First-principles data

alpha-WO3 (P4/ncc), under uniaxial strain of +2.4% in the [100] direction by optB88-vdW => electron band mass 0.23 m_0; vs lab value: unstrained WO3 (P21/c): electron mass 0.9 m_e (298 K, approximate value)
Cd1 S4 Sn3 (P-43m) by r2SCAN+rVV10 (remark: doubtful: the gap is so narrow that the bands may be inverted) => orientationally averaged effective hole mass (harmonic average) 0.613 m_0
Ag1 Al1 Ba1 F6 (P312), at 1.5 gigapascals by r²SCAN => mean atomic volume 15.7 Å³ per atom
Nb3 Sb1 (Pm-3n) by r²SCAN => density of states within about 0.2 eV of the Fermi energy 0.496 states/eV per atom
Ag1 In2 Na1 S4 (I-42m) by PBEsol => electron band mass 0.17 m_0
Mg2 Mo1 O5 (C2) by HSE06 => density ρ 3.894 g/cm³, mean nearest-neighbour distance 1.873 Å, lattice parameter along the a axis 10.04 Å, lattice parameter b 3.910 Å, cell parameter along the c axis 6.137 Å, β (conventional cell) 127.3 °
C6H8N10O10 (P-1), at 3 GPa by HSE06+D3 => longest H bond length in the first coordination shell 1.027 Å, ΔV/V -11.26 %
CaS2C2O6F6 (R-3) by r2SCAN+D3(BJ) (remark: doubtful) => orientationally averaged effective hole mass (harmonic average) 5.601 m_0
P1 Si1 Sn2 Te2 (P-4m2), using the Ti2SiPTe2 cell parameters by MS1 => calculated VBM–CBM gap 0.00 eV
Pd3 S8 Ta2 (P-3m1) by r2SCAN+D3(BJ) (remark: doubtful) => orientationally averaged effective hole mass (harmonic average) 1.756 m_0
Co3 Mo3 Nb1 (P-6m2), under uniaxial strain of -2.25% in the [11-20] direction by r²SCAN => cell parameter along the c axis 4.773 Å, density ρ 9.958 g/cm³, mean nearest-neighbour distance 2.442 Å, d_min(Nb–first shell) 2.716 Å, longest Nb bond length in the first coordination shell 3.015 Å, ⟨ε_⊥⟩ 0.609 %
Ge5Si7C4 (Pm), at 20 GPa by HSE06 => density of states within about 0.4 eV of the Fermi energy 0.079 states/eV per atom
Cu1 In1 Pd2 (Fm-3m) by BEEF-vdW => calculated VBM–CBM gap 0.00 eV
MgCoSn2O6 (R3) by PBEsol+DMFT => calculated VBM–CBM gap 2.54 eV
Al4 Co2 Sc3 (P-6), treated as non-magnetic by r²SCAN => calculated VBM–CBM gap 0.00 eV
Sb2 Sc2 Se3 Te3 (Pm), at 4 gigapascals by HSE06 => calculated E_g^dir 0.656 eV
C1 Mn2 (P6_3/mmc) by HISS => density of states within about 0.2 eV of the Fermi energy 0.334 states/eV per atom, arithmetic mean of the Voigt and Reuss shear moduli 238.0 GPa, E_Hill 582.2 GPa, second-order elastic constant C11 641.4 GPa, second-order elastic constant C12 217.9 GPa, second-order elastic constant C13 155.1 GPa
Al1 Cl6 Cs2 Tl1 (Fm-3m) by r²SCAN => mean atomic volume 31.1 Å³ per atom
Br6 Cu2 Mo1 (R-3) by r2SCAN+rVV10 => density of states within about 0.2 eV of the Fermi energy 0.557 states/eV per atom, spin polarization near the Fermi level 98.63 %, largest atomic spin magnetic moment 2.097 μB
CdZn5Se4Te2 (P31m), +1.6% biaxial strain in the (0001) plane, other dimensions held by LDA => electron band mass 0.07 m_0
Al1 Cu2 Pt2 (R-3m) by PBEsol => mean atomic volume 13.6 Å³ per atom
O6 Ru1 Sr1 Te1 (P312) by PBEsol => bulk elastic modulus 102 GPa
C18H12Br4 (P-1), at 2 GPa by HSE06+D3(BJ) => mean atomic volume 11.1 Å³ per atom
S1 Se1 Ti1, free-standing 2D crystal by HSE06 => calculated VBM–CBM gap 0.00 eV